When an ordered Hf0.5Ti0.5O2(001) slab [C2/m] (7.2 Å thick) is calculated with GGA-PBEsol, the electron affinity is 4.07 eV.
When a freestanding sheet of PtSnTiSe6 [Cm] (2L) is calculated with PBE+D3(BJ), the electron affinity is 4.86 eV.
We ran HSE06@PBE on the (11-20) surface of GaAlO3 [R3c] (7.3 Å film) and found that its electron affinity is 4.41 eV.
We ran HSE06@PBE on a sheet of 2H-SnS2 [P-3m1] (4 layers) and found that its electron affinity is 4.99 eV. Experimentally, SnS2 (P-3m1) has an electron affinity of 4.16 eV (single crystal, 300 K, slight surface contamination, possible band bending, XPS and IPES).
We ran HSE06@PBE on a freestanding sheet of thallous fluoride-I (4L) and found that its electron affinity is 2.56 eV.
When a CdSb4(001) slab [P21/c] (18.1 Å thick) is calculated with RPBE, the electron affinity is 4.43 eV.
We ran PBE+D4 on a PbSb2O6-type calcium metaantimonate(11-20) slab (10.5 Å thick) and found that its electron affinity is 5.40 eV.
When a zinc-blende cadmium telluride(110) slab [F-43m] (13.9 Å thick) is calculated with HSE, the electron affinity is 3.66 eV. As measured, CdTe (F-43m) has an electron affinity of 4.28 eV (p-type).
We ran vdW-DF-cx on the (11-20) surface of ScInO3 [R3c] (10.7 Å film) and found that its electron affinity is 4.06 eV.
When the (001) surface of orthorhombic BaI2 [Pnma] (21.7 Å film) is calculated with HSE06@PBE, the electron affinity is 1.99 eV.
We ran HSE on the (11-20) surface plane of lanthanum copper oxysulfide (LaCuOS) [P-6m2] (4.0 Å thick) and found that its electron affinity is 1.50 eV.
When a ZnMg2O3(10-10) slab [P-3m1] (10.4 Å thick) is calculated with GGA-PBE, the electron affinity is 3.63 eV.
When a SnCuAgSe3(010) slab [Cm] (4.1 Å thick) is calculated with GGA-PBE, the electron affinity is 4.47 eV.
We ran LDA on an ordered Mg0.25Zn0.75O(010) slab [Amm2] (11.5 Å thick) (remark: doubtful: the cell's symmetry or starting geometry may have kept it from a lower structure) and found that its electron affinity is 6.19 eV.
When a freestanding sheet of Mg2CaI6 [C2/m] (1 layer thick) is calculated with LDA, the electron affinity is 3.29 eV.
We ran HSE06@PBE on the (11-20) surface of Ga2AlP3 [P3m1] (7.8 Å film) and found that its electron affinity is 3.94 eV.
When a neutral selenium-site vacancy (VSe) in a sheet of GeAsSe (24 atoms per supercell) is calculated with HSE (remark: doubtful), the electron affinity is 4.19 eV.
We ran GGA-PBE on an Al2In3As2Sb3(100) slab [Imm2] (6.7 Å thick) and found that its electron affinity is 4.59 eV.
We ran r²SCAN on a freestanding sheet of WSTe [R3m] (2L) (remark: doubtful) and found that its electron affinity is 3.01 eV.
When the (100) surface of SiO2 [I41/amd] (5.3 Å film) is calculated with PBE0@PBE, the electron affinity is 2.09 eV. Experiment gives SiO2 (amorphous) an electron affinity of 0.9 eV (298 K).
When the (001) surface of Na4ZnCdS4 [I222] (10.9 Å film) is calculated with LDA, the electron affinity is 3.04 eV.
When the (11-20) surface of Ga2Al3As4Sb [R3m] (8.2 Å film) is calculated with GGA-PBE, the electron affinity is 4.07 eV.
When a SiGe2N4(010) slab [P21/m] (6.0 Å thick) is calculated with LDA, the electron affinity is 5.04 eV.
When a sheet of BaSnF4 [P4/nmm] (2 layers) is calculated with SCAN, the electron affinity is 2.16 eV.